[LAK on r²SCAN geometries] amorphous In-Zn oxide (In:Zn = 5:1), O atom (bonded to 3 In and 1 Zn; 2.72 Å from the defect) at an O vacancy holding two H (charge 0; as two H on metals; the missing O was bonded to 2 In and 1 Zn; nearest metals Zn at 2.0 Å, In at 2.2 Å, In at 2.5 Å, Zn at 2.7 Å and In at 3.5 Å) (remark: such values missed their lab check; a learned potential made the glass; includes a lasting rearrangement of the glass): C_Q(¹⁷O) = 1.94 MHz
[DFT (r2SCAN)] amorphous In-Ga-Zn oxide (In:Ga:Zn = 5:1:3), O atom (bonded to 2 In and 2 Ga; to 1 In and 2 Ga without the defect; 3.65 Å from the defect) at an O vacancy holding two H (charge +2; as one H on metal and a hydroxyl; the missing O was bonded to 2 In and 2 Zn; nearest metals In at 1.9 Å, Zn at 2.1 Å, Zn at 2.2 Å, In at 2.6 Å and Zn at 3.7 Å) (remark: such values missed their lab check; a learned potential made the glass): C_Q(¹⁷O) = 4.34 MHz, asymmetry parameter η of the electric field gradient tensor = 0.73
[DFT (r2SCAN)] amorphous ternary oxide containing indium and gallium in a mole ratio of 3 to 1, O atom (bonded to 2 In and 1 Ga; 2.93 Å from the defect) at an O vacancy (charge +2; the missing O was bonded to 2 In and 2 Ga; nearest metals Ga at 2.0 Å, Ga at 2.1 Å, In at 2.6 Å, In at 2.7 Å and In at 3.6 Å) (remark: such values missed their lab check; a learned potential made the glass): C_Q(¹⁷O) = 5.93 MHz, asymmetry parameter η of the electric field gradient tensor = 0.54
[HSE06 on r²SCAN geometries] amorphous multicomponent oxide with In, Ga and Zn cations in a mole ratio of 3:1:1, O atom (bonded to 2 In and 1 Ga; 3.29 Å from the defect) at interstitial H (charge -1; as a hydroxyl; nearest metals In at 2.6 Å, Zn at 2.8 Å, In at 2.8 Å, In at 2.9 Å and In at 3.0 Å) (remark: such values missed their lab check; a learned potential made the glass; it may ionize in a larger cell; metals trap two of the electrons, and in HSE06 such forms are almost never as stable as charge +1; includes a lasting rearrangement of the glass): C_Q(¹⁷O) = 5.57 MHz
[DFT (r2SCAN)] amorphous multicomponent oxide with In, Ga and Zn cations in a mole ratio of 1:2:1, O atom (bonded to 1 In, 1 Ga and 2 Zn; 2.87 Å from the defect) at interstitial H (charge -1; as a hydroxyl; nearest metals In at 2.5 Å, Zn at 2.6 Å, In at 2.7 Å, In at 2.7 Å and Zn at 2.8 Å) (remark: such values missed their lab check; a learned potential made the glass; it may ionize in a larger cell; metals trap two of the electrons, and in HSE06 such forms are almost never as stable as charge +1; includes a lasting rearrangement of the glass): C_Q(¹⁷O) = 3.66 MHz, asymmetry parameter η of the electric field gradient tensor = 0.27
[LAK on r²SCAN geometries] amorphous multicomponent oxide with In, Ga and Zn cations in a mole ratio of 3:1:2, O atom (bonded to 1 In and 2 Ga; 3.65 Å from the defect) at an O vacancy (charge 0; the missing O was bonded to 1 In and 2 Zn; nearest metals Zn at 1.7 Å, Zn at 1.8 Å, In at 1.8 Å, In at 3.2 Å and Ga at 3.5 Å) (remark: such values missed their lab check; a learned potential made the glass): C_Q(¹⁷O) = 4.34 MHz
[LAK on r²SCAN geometries] amorphous multicomponent oxide with In, Ga and Zn cations in a mole ratio of 3:2:1, O atom (bonded to 3 In and 1 Ga; to 2 In and 1 Ga without the defect; 2.78 Å from the defect) at an O vacancy holding one H (charge -1; as H on metal; the missing O was bonded to 2 In, 1 Ga and 1 Zn; nearest metals Ga at 1.6 Å, In at 2.1 Å, In at 2.2 Å, Zn at 2.9 Å and Zn at 3.0 Å) (remark: such values missed their lab check; a learned potential made the glass; it may ionize in a larger cell; metals trap two of the electrons, and in HSE06 such forms are almost never as stable as charge +1; the sign means little, as η is near 1): C_Q(¹⁷O) = -1.78 MHz
[LAK on r²SCAN geometries] amorphous InGaZnO4 quenched at 270 K/ps, O atom (bonded to 2 Ga and 2 Zn; 3.17 Å from the defect) at an O vacancy with one H 2.1 Å away (charge -1; as H on metal; the missing O was bonded to 1 Ga and 3 Zn; the metals nearest to the vacant site are Ga at 1.7 Å, Zn at 1.8 Å, Zn at 2.0 Å, Zn at 2.6 Å and Zn at 2.7 Å) (remark: such values missed their lab check; a learned potential made the glass; it may ionize in a larger cell; metals trap two of the electrons, and in HSE06 such forms are almost never as stable as charge +1; includes a lasting rearrangement of the glass): C_Q(¹⁷O) = 3.05 MHz